Compound, Space group, Method, Result
La2Pd4GaSn, P-3m1, DFT (r2SCAN), occupation n_4s per Ga atom 1.2; DOS-weighted average of E − EF over occupied Ga 4s states -6.63 eV; occupation n_4p per Ga atom 2.1; DOS-weighted average of E − EF over occupied Ga 4p states -2.66 eV; occupation n_5s per Sn atom 1.3; DOS-weighted average of E − EF over occupied Sn 5s states -7.94 eV
Ca₂NiPd₃Sb₄, P4̄m2, DFT (r2SCAN), "optical dielectric constant (real part, 633 nm) -4.4; ε″(633 nm) 7.8"
double perovskite Ba₂O₆SbSc, -, DFT (r2SCAN), dNN(Sb–O) 2.00 angstrom; dNN(Sc–O) 2.11 angstrom; dNN(Ba–O) 2.91 angstrom
AlAuSc, P6̄2c, DFT (r2SCAN), average net Bader charge per Sc atom 1.63 e; average net Bader charge per Au atom -2.91 e; average net Bader charge per Al atom 1.28 e
BrClMg, P2₁/m, r2SCAN+rVV10 shifted to the HSE06 gap, index of refraction along c at a wavelength of 589 nm 1.79; refractive index at 589 nm for light polarized along a 1.81; index of refraction along b at a wavelength of 589 nm 1.81
Na2CuNiF6, P21/c, r2SCAN+U, electron m* (∥ b) 4.0 m_0; electron effective mass along [100] 30 m_0
AsSc₄Se₂Sn, P2/m, DFT (r2SCAN), colour parameter L* 68; a* (CIELAB colour) 1; CIE 1976 b* coordinate 1; chroma C* 2
BaIrRhSb₂, I4̄m2, r2SCAN+rVV10, formation energy per atom -0.7 eV/atom
C17H16O3, Pc, r2SCAN+rVV10, E above hull 189 meV per atom; cohesion energy 5.08 eV/atom; crystallographic density Dx 1.41 g/cm³
ν-BEuO₃, -, DFT (r2SCAN), modulus of elasticity in shear 48.8 GPa; Young's modulus 126 GPa; Poisson ratio (ν) 0.29; crystallographic density Dx 5.91 g/cm³; incompressibility K 76.0 GPa; universal elastic anisotropy (AU) 2.8
Ca₂CoIr₃, R3̄m, DFT (r2SCAN), theoretical VBM–CBM gap 0.0 eV
Ca2PdZn3Ge4, P-4m2, DFT (r2SCAN), colour parameter L* 76; a* (CIELAB colour) 5; CIE 1976 b* coordinate -1; chroma C* 5